{"compound": "tetragonal Pb3SeTe2", "space_group": "#139", "method": "LDA", "optical absorption threshold at 10 per micron [eV]": 1.172, "reflectance (589 nm) [%]": 70.15, "optical constant n at 589 nm": 5.271, "extinction coefficient at 589 nm": 5.595, "optical constant n at 193 nm": 1.347, "extinction coefficient at 193 nm": 1.557}
{"compound": "Y2ScTiO6", "space_group": "R-3", "method": "HSE06", "optical absorption threshold at 10 per micron [eV]": 2.532, "reflectance (589 nm) [%]": 15.14, "optical constant n at 589 nm": 2.274, "extinction coefficient at 589 nm": 0.000, "optical constant n at 193 nm": 2.590, "extinction coefficient at 193 nm": 0.133}
{"compound": "tetragonal Cd4S5Zn", "space_group": "#119", "system": "(001) plane strained biaxially by -2.4%", "method": "BEEF-vdW", "optical absorption threshold at 10 per micron [eV]": 2.718, "reflectance (589 nm) [%]": 20.47, "optical constant n at 589 nm": 2.619, "optical constant n at 193 nm": 2.017, "extinction coefficient at 193 nm": 1.608}
{"compound": "orthorhombic tin selenide", "space_group": "#62", "system": "+1.2% shear, axes [100] and [010]", "experiment": "unstrained SnSe (Pnma): refractive index 3.8 (at 589 nm)", "method": "GAM", "optical absorption threshold at 10 per micron [eV]": 1.465, "reflectance (589 nm) [%]": 49.65, "optical constant n at 589 nm": 4.748, "extinction coefficient at 589 nm": 2.163, "optical constant n at 193 nm": 0.875, "extinction coefficient at 193 nm": 2.023}
{"compound": "zinc blende magnesium telluride", "system": "ε = -4.5% along [111], all other strain components zero", "method": "r2SCAN", "optical absorption threshold at 10 per micron [eV]": 4.179, "reflectance (589 nm) [%]": 17.49, "optical constant n at 589 nm": 2.438, "extinction coefficient at 589 nm": 0.000, "optical constant n at 193 nm": 2.235, "extinction coefficient at 193 nm": 2.124}
{"compound": "rhombohedral BiCd2O6Sb", "space_group": "#148", "system": "lattice parameters set to Zn2BiSbO6 values", "method": "HSE06", "optical absorption threshold at 10 per micron [eV]": 4.206, "reflectance (589 nm) [%]": 13.22, "optical constant n at 589 nm": 2.143, "extinction coefficient at 589 nm": 0.000, "optical constant n at 193 nm": 2.267, "extinction coefficient at 193 nm": 1.010}
{"compound": "AgAlGeS4", "space_group": "C2", "method": "HSE06", "optical absorption threshold at 10 per micron [eV]": 3.809, "reflectance (589 nm) [%]": 17.69, "optical constant n at 589 nm": 2.452, "extinction coefficient at 589 nm": 0.000, "optical constant n at 193 nm": 2.599, "extinction coefficient at 193 nm": 1.421}
{"compound": "MgAg2GeSe4", "space_group": "P1", "method": "sX-LDA", "optical absorption threshold at 10 per micron [eV]": 1.968, "reflectance (589 nm) [%]": 25.52, "optical constant n at 589 nm": 2.901, "extinction coefficient at 589 nm": 0.602, "optical constant n at 193 nm": 2.423, "extinction coefficient at 193 nm": 1.498}
{"compound": "cubic PbSe3Zr", "space_group": "#221", "method": "r2SCANh+SOC", "optical absorption threshold at 10 per micron [eV]": 1.354, "reflectance (589 nm) [%]": 50.97, "optical constant n at 589 nm": 3.638, "extinction coefficient at 589 nm": 2.858, "optical constant n at 193 nm": 1.128, "extinction coefficient at 193 nm": 1.517}
{"compound": "AgBC4N4", "space_group": "P-43m", "system": "-1.6% biaxial strain in the (001) plane", "method": "r2SCAN", "optical absorption threshold at 10 per micron [eV]": 4.562, "reflectance (589 nm) [%]": 6.629, "optical constant n at 589 nm": 1.694, "extinction coefficient at 589 nm": 0.000, "optical constant n at 193 nm": 1.592, "extinction coefficient at 193 nm": 0.006}
{"compound": "tetragonal AlKO4Si", "space_group": "#82", "system": "(001) plane strained biaxially by -1.5%", "experiment": "unstrained AlKO4Si (kaliophilite): refractive index 1.532 (at 589 nm)", "method": "r2SCAN0", "optical absorption threshold at 10 per micron [eV]": 9.277, "reflectance (589 nm) [%]": 3.508, "optical constant n at 589 nm": 1.461, "extinction coefficient at 589 nm": 0.000, "optical constant n at 193 nm": 1.543, "extinction coefficient at 193 nm": 0.000}
{"compound": "LaY5Sc2O12", "space_group": "P1", "method": "r2SCAN", "optical absorption threshold at 10 per micron [eV]": 5.431, "reflectance (589 nm) [%]": 11.47, "optical constant n at 589 nm": 2.024, "extinction coefficient at 589 nm": 0.000, "optical constant n at 193 nm": 2.686, "extinction coefficient at 193 nm": 0.835}
{"compound": "B6NP5", "space_group": "Pmm2", "system": "-3% biaxial strain in the (001) plane", "method": "PBEsol", "optical absorption threshold at 10 per micron [eV]": 3.398, "reflectance (589 nm) [%]": 28.94, "optical constant n at 589 nm": 3.328, "extinction coefficient at 589 nm": 0.046, "optical constant n at 193 nm": 3.474, "extinction coefficient at 193 nm": 3.477}
{"compound": "monoclinic AlCl6In", "space_group": "#5", "system": "+1% [100] uniaxial strain", "method": "EV93", "optical absorption threshold at 10 per micron [eV]": 4.645, "reflectance (589 nm) [%]": 9.016, "optical constant n at 589 nm": 1.858, "extinction coefficient at 589 nm": 0.000, "optical constant n at 193 nm": 2.281, "extinction coefficient at 193 nm": 0.283}
{"compound": "double perovskite strontium aluminum tantalate", "system": "(110) plane strained biaxially by +0.5%", "method": "HSE06", "optical absorption threshold at 10 per micron [eV]": 5.487, "reflectance (589 nm) [%]": 11.62, "optical constant n at 589 nm": 2.034, "extinction coefficient at 589 nm": 0.000, "optical constant n at 193 nm": 2.258, "extinction coefficient at 193 nm": 1.650}
{"compound": "tetragonal Al4As4InSb", "space_group": "#119", "system": "2 GPa", "method": "r2SCAN", "optical absorption threshold at 10 per micron [eV]": 2.670, "reflectance (589 nm) [%]": 30.94, "optical constant n at 589 nm": 3.505, "extinction coefficient at 589 nm": 0.078, "optical constant n at 193 nm": 1.293, "extinction coefficient at 193 nm": 2.739}
{"compound": "rhombohedral CS14", "space_group": "#166", "method": "r2SCAN+D3(BJ)", "optical absorption threshold at 10 per micron [eV]": 2.906, "reflectance (589 nm) [%]": 18.83, "optical constant n at 589 nm": 2.533, "extinction coefficient at 589 nm": 0.000, "optical constant n at 193 nm": 1.638, "extinction coefficient at 193 nm": 0.498}
{"compound": "rhombohedral BeS7Zn6", "space_group": "#160", "method": "r2SCAN", "optical absorption threshold at 10 per micron [eV]": 4.290, "reflectance (589 nm) [%]": 17.85, "optical constant n at 589 nm": 2.463, "extinction coefficient at 589 nm": 0.000, "optical constant n at 193 nm": 3.596, "extinction coefficient at 193 nm": 2.004}
{"compound": "Cu2CdSiSe4", "space_group": "Pmn21", "method": "M05", "optical absorption threshold at 10 per micron [eV]": 3.843, "reflectance (589 nm) [%]": 20.07, "optical constant n at 589 nm": 2.623, "extinction coefficient at 589 nm": 0.000, "optical constant n at 193 nm": 2.683, "extinction coefficient at 193 nm": 1.377}
{"compound": "orthorhombic AlBGa4N8Y2", "space_group": "#38", "method": "PBEsol", "optical absorption threshold at 10 per micron [eV]": 2.740, "reflectance (589 nm) [%]": 24.45, "optical constant n at 589 nm": 2.942, "extinction coefficient at 589 nm": 0.194, "optical constant n at 193 nm": 2.245, "extinction coefficient at 193 nm": 1.764}
{"compound": "rhombohedral O12WY6", "space_group": "#148", "method": "HSE06", "optical absorption threshold at 10 per micron [eV]": 5.014, "reflectance (589 nm) [%]": 11.73, "optical constant n at 589 nm": 2.042, "extinction coefficient at 589 nm": 0.000, "optical constant n at 193 nm": 1.992, "extinction coefficient at 193 nm": 0.531}
{"compound": "β-GeO8P2Sr", "system": "(001) plane strained biaxially by +1.2%", "method": "DD-r2SCANH", "optical absorption threshold at 10 per micron [eV]": 9.485, "reflectance (589 nm) [%]": 4.839, "optical constant n at 589 nm": 1.564, "extinction coefficient at 589 nm": 0.000, "optical constant n at 193 nm": 1.649, "extinction coefficient at 193 nm": 0.000}
{"compound": "orthorhombic Ga3In5N8", "space_group": "#21", "method": "mBJ", "optical absorption threshold at 10 per micron [eV]": 3.693, "reflectance (589 nm) [%]": 22.00, "optical constant n at 589 nm": 2.766, "extinction coefficient at 589 nm": 0.038, "optical constant n at 193 nm": 2.796, "extinction coefficient at 193 nm": 2.092}
{"compound": "beta-silver bismuth selenide", "system": "1.5 GPa", "method": "M11", "optical absorption threshold at 10 per micron [eV]": 5.740, "reflectance (589 nm) [%]": 25.89, "optical constant n at 589 nm": 3.072, "extinction coefficient at 589 nm": 0.000, "optical constant n at 193 nm": 6.695, "extinction coefficient at 193 nm": 2.593}